DFT results

With r2SCAN+rVV10, we obtain for In5P3Te3 (space group Pmm2) a net spin moment of 0.00 μB per atom. Calculations on Ti4MnBi2 (space group I4/mcm) with r²SCAN yield a V/N of 20.0 Å3/atom.